compound & symmetry & system & functional & remark & result & measured \\
\hline
rhombohedral AlCo$_{3}$Sc$_{2}$ & R$\bar{3}$m & - & AM05+SOC & - & DOS within ~0.4 eV of E$_{F}$ 1.260 states/eV per atom & - \\
Mg2Sc3Pd3 & P63/mcm & Lu substituting for Sc, 1 in 12 & r2SCAN meta-GGA & - & substitutional energy -0.1 eV & - \\
tetragonal In$_{5}$Pt (100) surface & I4/mcm & 10.5 Å film & r2SCAN meta-GGA & - & work function Φ 4.1 eV & - \\
2H-SiC & P63mc & W substituting for Si, 1 in 36 & TPSSh & - & computed maximum gap around the Fermi energy 1.227 eV; computed E$_{gap}$ (HOMO-LUMO) 0.984 eV; total spin magnetic moment of the cell 2 Bohr magnetons; largest on-site spin moment 1.267 Bohr magnetons & undoped SiC (2H, P63mc): band gap = 3.2 eV \\
rhombohedral Pb$_{4}$Ni$_{3}$La$_{4}$ & R3 & neutral nickel-on-lanthanum antisite defect (7-fold site), 33-atom cell & PBEsol+DMFT & - & largest screened d-shell local moment in the paramagnetic phase 0.100 Bohr magnetons; largest instantaneous d-shell moment m$_{inst}$ 1.014 Bohr magnetons & - \\
In2SSe2 & C2/m & sheet, 1 layer & r2SCAN+rVV10 & - & cleaving energy 0.3 J/m² & - \\
LaYPt2 & Amm2 & (010) surface, 11.5 Å film & MS-B86bl & - & work function Φ 3.0 eV & - \\
monoclinic AlSc$_{2}$Y$_{3}$N$_{6}$ & C2/m & neutral nitrogen vacancy defect (site 1 of 2), 36-atom cell, from the pure elements & r2SCAN meta-GGA & - & formation enthalpy 3.6 eV & - \\
rhombohedral Al$_{2}$VTi$_{4}$C$_{3}$ & R$\bar{3}$m & boron dopant on a carbon site (next to 3 Ti and 3 V), 1 in 12 & r2SCAN meta-GGA & - & substitutional energy 1.1 eV & - \\
orthorhombic Pb$_{5}$S$_{3}$Se$_{2}$ & Fmmm & - & r2SCAN meta-GGA & - & lattice parameter a 6.058 Å; b-axis lattice constant 6.077 Å; lattice constant c 30.24 Å & - \\
tetragonal TaTi$_{2}$ZrGe$_{2}$ & P4mm & manganese dopant on a titanium site, 1 in 8 & HSE06 hybrid DFT & - & spin polarisation near the Fermi level -1.83 %; total spin magnetic moment of the cell 0.439 Bohr magnetons; largest on-site spin moment 3.798 Bohr magnetons & - \\
orthorhombic Al$_{2}$B$_{4}$N$_{3}$P$_{3}$ & C222 & neutral phosphorus vacancy defect (next to 4 B), 48-atom cell, from the pure elements & HSE06 hybrid DFT & doubtful: it includes the strain energy of another functional's geometry & formation enthalpy 2.9 eV & - \\